Crystal & Space group & System & Functional & Remark & Result \\
\hline
Sc2Au6In & C2/m & - & MACE-MPA-0 (machine-learned potential) & - & shear modulus (Hill average) 24.41 GPa; Young's modulus (Hill average) 68.02 GPa; Poisson's ratio (Hill average) 0.393; longitudinal speed of sound in a polycrystal 3.214 km/s; transverse speed of sound in a polycrystal 1.349 km/s; elastic Debye temperature 170.0 K \\
AgHgPS$_4$ & Pc, #7 & neutral P-on-Hg antisite, 28-atom supercell & TASK & - & net spin moment of the cell 0.994 μB; largest spin moment on one atom 0.276 μB \\
Ru$_3$Sn$_7$ & Im-3m, #229 & Cd replacing Ru, 1/12 substitution & MACE-MPA-0 (machine-learned potential) & - & substitution energy 1.53 eV \\
MgZr$_6$Sn & P-6m2, #187 & - & DFT (PBEsol) & - & formation energy -0.22 eV/atom \\
Sc2Te3 & R-3 & (11-20) surface, 7.0 Å film & MACE-MPA-0 (machine-learned potential) & - & surface energy 0.43 J/m2 \\
PbSnSeTe & R-3m, #166 & Br replacing Te (next to 6 Sn), 1/8 substitution & HSE06 hybrid DFT & doubtful: it includes the strain energy of another functional's geometry & substitution energy 0.14 eV \\
RuCo$_3$CuAl$_3$ & P4mm, #99 & - & PBEsol+DMFT & - & largest lasting moment of a d shell in the paramagnet 1.221 μB; largest instantaneous moment of a d shell 1.714 μB \\
Fr$_2$Na$_3$Br$_5$(0 1 0) & C2/m, #12 & t$_{film}$ = 9.3 Å & HSE12 & - & ionization energy 6.89 eV \\
In5AlSb6 & P-4m2 & - & B3PW91 & - & calculated widest gap near the Fermi level 0.666 eV; calculated gap between filled and empty levels 0.666 eV \\
Ge11SiC4 & Pm & neutral Si interstitial, 48-atom cell & HSE06 hybrid DFT & - & calculated gap between filled and empty levels 0.000 eV \\
IrInO$_4$ & P2$_1$/c, #14 & - & r2SCAN meta-GGA & - & density of states within about 0.4 eV of the Fermi level 0.510 states/eV per atom \\
Cs5AgBr4 & I4/mmm & - & HSE06 hybrid DFT & - & calculated widest gap near the Fermi level 2.018 eV; calculated gap between filled and empty levels 2.018 eV \\
Au2SiTe4 & I-42m & (101) surface, 10.4 Å film & HSE06 hybrid DFT & - & density of states within about 0.2 eV of the Fermi level 0.505 states/eV per atom \\
Ga4P3As & P2221 & Ge substituting for As, 1 in 4 & BEEF-vdW & doubtful: it includes the strain energy of another functional's geometry & substitution energy 1.31 eV \\
Mg3Pb5S7Se & Cm & Cl substituting for S (site 7 of 7), 1 in 21 & DFT (PBEsol) & - & substitution energy -0.34 eV \\
Ti$_5$VC$_3$N$_3$ & Pm, #6 & neutral vacant Ti site (next to 1 C and 5 N), 24-site supercell, all Δμ = 0 relative to the elemental phases & MACE-MPA-0 (machine-learned potential) & - & formation energy 5.19 eV \\
ScTiSi & - & (001) slab, with a thickness of about 7 Å, orientation given in the ordered crystal's own axes & HSE06 hybrid DFT & - & work function 3.08 eV \\
CdSn5O6 & P1 & - & r2SCAN+D3(BJ) & - & lattice constant a 5.384 Å; lattice constant b 5.819 Å; lattice constant c 7.632 Å \\
Pd$_3$Au$_2$In$_2$ & R-3m, #166 & Hg replacing Au, 1/8 substitution & r2SCAN meta-GGA & - & lattice constant a 4.570 Å; lattice constant c 20.58 Å; mean distance from the doped site to its 11 nearest neighbours 3.009 Å; change in volume per atom 1.460 % \\
HfZr4MoN6 & Pm & neutral N vacancy (next to 1 Hf and 5 Zr), 24-atom cell, from the pure elements & HSE06 hybrid DFT & doubtful: it includes the strain energy of another functional's geometry & formation energy 3.35 eV \\
Mo & Im-3m, #229 & substitutional Si dopant, 1/32 substitution & DFT (PBEsol) & - & density of states within about 0.4 eV of the Fermi level 0.635 states/eV per atom \\
Sc$_4$RhInGa$_2$(11-20) & R-3m, #166 & t$_{film}$ = 4.7 Å & DFT (PBEsol) & - & surface energy 1.19 J/m2 \\
Hf$_4$SSe$_5$Te$_2$ & P3m1, #156 & neutral Te-on-Se antisite (site 2 of 5), 36-site supercell, all Δμ = 0 relative to the elemental phases & HSE06+D3(BJ) & doubtful: it includes the strain energy of another functional's geometry & formation energy 0.84 eV \\
Y2FeC2 & C2/m & (001) surface, 22.5 Å film & HSE06 hybrid DFT & doubtful: it includes the strain energy of another functional's geometry & surface energy 1.90 J/m2 \\